a-InGaZnO4 (low density, 4.75 g/cc), O atom (neighbours Ga at 1.80 Å (which has 4 O), Ga at 1.92 Å (4 O), In at 2.24 Å (4 O); 1.96 Å from the defect) at an O vacancy (charge +1; the missing O was bonded to 1 In and 2 Ga; nearest metals In at 1.7 Å, Ga at 1.8 Å, Ga at 2.3 Å, Ga at 3.2 Å and Ga at 3.6 Å) | r²SCAN (remark: not checked against measurements; a learned potential made the glass; this form is never the stable one in HSE06) | isotropic ¹⁷O hyperfine coupling: -51.6 MHz | principal ¹⁷O hyperfine value (smallest in size): -43.4 MHz | principal ¹⁷O hyperfine value (middle in size): -43.8 MHz | principal ¹⁷O hyperfine value (largest in size): -67.7 MHz